Calculated properties

Q: What does r2SCAN give for the dilute limit of Zr doping in HfN₄Ti₂ (space group Cmcm)?
A: The solution energy of Zr on the Ti site is -3.73 eV, the E_sol(Zr_Ti) at the solubility limit is 0.52 eV and the relaxation volume of Zr on the Ti site is 6.9 Å^3.